Computed values

| compound | space group | system | theory | remark | result | measured |
|---|---|---|---|---|---|---|
| Zr2Ti2C3 | C2/m, #12 | - | HSE06 | doubtful: it includes the strain energy of another functional's geometry | energy of formation -0.97 eV/atom | - |
| Mn4Co3Ni (1 0 0) surface | I4/mmm, #139 | film thickness 4.0 Å | HSE06 | doubtful | work function 3.88 eV | - |
| CuAu-type CuInS2 | - | Ag_Cu, Ag doping level: 25% | HSE06 | - | calculated widest gap near the Fermi level 1.167 eV; calculated gap between filled and empty levels 1.167 eV | undoped CuInS2 (chalcopyrite, I-42d): band gap 1.5 eV |
| Ti3S | Cmcm | (010) surface, 9.2 Å film | HSE06 | - | density of states within about 0.2 eV of the Fermi level 0.633 states/eV per atom | - |